Simulation summary

HSE06 on r2SCAN+rVV10 geometries predicts that a 180° wall with an (010) wall plane in the polar o-phase (Pca2_1) of Hf0.889La0.056Ta0.056O2 (tetragonal distortion pattern preserved across the wall, polar layers aligned, single random configuration of 216 sites) (remark: not checked against measurements) has a mean barrier for the wall to move one step, held flat (with oxygen staying in its cation tetrahedron) of 79 mJ/m².
LDA on r2SCAN+rVV10 geometries gives the (100)-oriented 180° domain wall in tetragonal PbTi0.583Zr0.417O3 (one random 180-site configuration) (remark: not checked against measurements; the path didn't fully converge; may not be converged with the cell's length) a mean areal energy barrier for flat-wall motion over one step of 54 mJ/m².
HSE06 on r2SCAN+rVV10 geometries predicts that the (100)-oriented 180° domain wall in tetragonal PbTi0.917Zr0.083O3 (one random 180-site configuration) (remark: not checked against measurements; the walls aren't all flat; may not be converged with the cell's length) has a mean areal energy barrier for flat-wall motion over one step of 124 mJ/m².
HSE06 on r2SCAN+rVV10 geometries gives the (10-10) 180° domain wall in wurtzite Zn0.833Ca0.167O (zigzag IDB*, single disorder realization, 216 sites) (remark: not checked against measurements; the path didn't fully converge) a mean areal energy barrier for flat-wall motion over one step of 203 mJ/m².
LDA on r2SCAN+rVV10 geometries gives the (100)-oriented 180° domain wall in tetragonal Pb0.667Sr0.333TiO3 (one random 180-site configuration) (remark: not checked against measurements; its three steps pass no Sr; may not be converged with the cell's length) a mean areal energy barrier for flat-wall motion over one step of 31 mJ/m².
HSE06 on r2SCAN+rVV10 geometries predicts that the 180° domain wall on (11-20) in wurtzite Al0.750Y0.250N (the armchair inversion boundary, one random arrangement of 240 sites) (remark: not checked against measurements; the path didn't fully converge) has a mean areal energy barrier for flat-wall motion over one step of 178 mJ/m².
LDA on r2SCAN+rVV10 geometries predicts that the (100)-oriented 180° domain wall in tetragonal PbTi0.500Zr0.500O3 (one random 180-site configuration) (remark: not checked against measurements; the walls aren't all flat; may not be converged with the cell's length) has a mean areal energy barrier for flat-wall motion over one step of 40 mJ/m².
r2SCAN+rVV10 gives the 180° domain wall on (10-10) in wurtzite Al0.796B0.204N (the zigzag inversion boundary IDB*, one random arrangement of 216 sites) (remark: not checked against measurements; the path didn't fully converge) a mean areal energy barrier for flat-wall motion over one step of 443 mJ/m².
HSE06 on r2SCAN+rVV10 geometries gives the (10-10) 180° domain wall in wurtzite Ga0.750Sc0.250N (zigzag IDB*, single disorder realization, 216 sites) (remark: not checked against measurements; the path didn't fully converge) a mean areal energy barrier for flat-wall motion over one step of 382 mJ/m².
r2SCAN on r2SCAN+rVV10 geometries predicts that a 180° wall with an (010) wall plane in the polar o-phase (Pca2_1) of Hf0.929La0.036Ta0.036O2 (Pbca-type wall with reversal of the tetragonal pattern, polar layer facing polar layer, one random supercell of 168 sites) (remark: not checked against measurements; its three steps pass no Ta) has a mean barrier for the wall to move one step, held flat (with oxygen crossing the cation plane) of 297 mJ/m².
r2SCAN on r2SCAN+rVV10 geometries gives the 180° domain wall on (100) in tetragonal PbTi0.667Zr0.333O3 (one random arrangement of 180 sites) (remark: not checked against measurements; the walls aren't all flat; the path didn't fully converge) a mean areal energy barrier for flat-wall motion over one step of 53 mJ/m².
HSE06 on r2SCAN+rVV10 geometries gives the (10-10) 180° domain wall in wurtzite Al0.833Mg0.083Ti0.083N (zigzag IDB*, single disorder realization, 216 sites) (remark: not checked against measurements; the path didn't fully converge) a mean areal energy barrier for flat-wall motion over one step of 379 mJ/m².
LDA on r2SCAN+rVV10 geometries predicts that the (11-20) 180° domain wall in wurtzite Al0.667Yb0.333N (armchair inversion domain boundary, single random configuration of 240 sites) (remark: not checked against measurements; the path didn't fully converge) has a mean areal energy barrier for flat-wall motion over one step of 157 mJ/m².
HSE06 on r2SCAN+rVV10 geometries predicts that a 180° wall with an (010) wall plane in the polar o-phase (Pca2_1) of Hf0.964La0.018Ta0.018O2 (Pbca-type wall with reversal of the tetragonal pattern, polar layer facing polar layer, one random supercell of 168 sites) (remark: not checked against measurements; its three steps pass no La) has a mean barrier for the wall to move one step, held flat (with oxygen crossing the cation plane) of 318 mJ/m².